DFT results

Compound & Case & Theory & Remark & Result \\
\hline
(10$\bar{1}$4) NiCl$_{2}$ with one additional NiCl$_{2}$ unit & added Ni atom (originally bonded to 4 Cl) carrying 2 PEt3, simulation cell with a 1.44 nm² cross-section parallel to the surface & r2SCAN+rVV10 & another spin state is close in energy & Bader partial charge on the nickel atom 0.57 e; total ligand charge by Bader partitioning 0.71 e; displacement of the Ni atom away from the surface 1.15 Å; d$_{min}$(Ni–surface) 2.14 Å; number of surface atoms still bonded to the Ni atom 2 \\
(101) surface of α-cristobalite SiO$_{2}$ with 4.9 Q³ silanols/nm² & band of the O-H stretch of OH bonded to Hf and Ta (one mode per cell) at the reacting site after the step Ta-O-H* + HfCl4 → Ta-O-HfCl3* + HCl (earlier: TaCl5 binds at O-H and loses Cl as HCl, then H2O replaces the grafted group's Cl with OH, releasing HCl (four times)), cell covering 1.6 square nanometres & rev-vdW-DF2 & such values missed their lab check in r2SCAN+rVV10; the product may have lower forms & vibrational frequency in the harmonic approximation 3680 1/cm \\
S-on-O substitution near the interface between an amorphous SiO$_{2}$ overlayer and a MoS$_{2}$ monolayer & 7.0 Å into the amorphous SiO2 from interface 2, at a site bonded to 2 Si, Fermi level at the VBM of monolayer MoS2, against orthorhombic S8 and O2 molecules & HSE06+D3(BJ) & one site in one model; not checked against measurements & formation energy, charge state 0 3.30 eV \\
amorphous 2:1:3 indium-gallium-zinc oxide & Zn atom (bonded to 4 O; 3.93 Å from the defect) at an O vacancy (charge 0; the missing O was bonded to 2 In and 2 Zn; nearest metals Zn at 1.4 Å, In at 1.8 Å, Zn at 1.9 Å, In at 2.5 Å and In at 3.5 Å) & HSE06 on r2SCAN geometries & such values missed their lab check; a learned potential made the glass & QCC C_Q for Zn-67 -24.0 MHz \\
reaction Al(CH3)* + H* → Al* + CH4* on Al/Cu-terminated η2-CuAl(001) (axes b < c < a) & - & harmonic transition-state theory on rev-vdW-DF2 & this method missed its lab check on barriers; a lower minimum lies just before the saddle & common logarithm of the rate constant of the forward reaction in s⁻¹ per site, at 200 °C and unit coverages -1.8; common logarithm of the rate constant of the forward reaction in s⁻¹ per site, at 300 °C and unit coverages 0.8; common logarithm of the rate constant of the forward reaction in s⁻¹ per site, at 400 °C and unit coverages 2.5 \\
bare Cu(111) & surface Cu atom (bonded to 9 Cu, and to C of the adsorbate; 0.1 Å above the adsorbate-free surface's top heavy atom; one of 3 alike) beside the adsorbed product of the step W(CO)6 → W(CO)5* + CO*, coverage 1.14 per nm² & RPBE ΔSCF on r2SCAN+rVV10 geometries & its lab check passed, but had no case like this; the product may have lower forms & Cu 2p3/2 BE (vs. E$_{F}$, one-point calibration to experiment) 933.00 eV; Cu 2p3/2 binding energy shift relative to the substrate peak 0.19 eV \\
zinc-blende boron nitride & (C$_{\mathrm{N}}$–H$_{\mathrm{i}}$) defect complex, charge -1, spin 1/2, about Cs symmetry, nucleus: N with 4 B at 1.54 to 1.58 Å, 3.65 Å from the atom with the most spin & DD-PBE0 on HSE06 geometries & this charge is never the stable one & ¹⁴N Fermi contact hyperfine constant 18.1 MHz; ¹⁴N dipolar HFCC A$_{dip}$ (A∥ = A$_{iso}$ + 2A_dip) 0.63 MHz; e²Qq/h (¹⁴N) -0.44 MHz; Voronoi spin population of the atom 0.016 electrons \\
Al_Ga near the a-Al$_{2}$O$_{3}$/a-InGaZnO$_{4}$ interface & 0.3 Å from interface 2 in a-InGaZnO$_{4}$, coordinated by 5 O & TASK & one site in one model; shallow levels aren't counted & lowest-formation-energy charge state with the Fermi level at the valence band edge of amorphous InGaZnO$_{4}$ 2 e; thermodynamically stable charge state for E$_{F}$ at the a-InGaZnO$_{4}$ CBM 0.00 e \\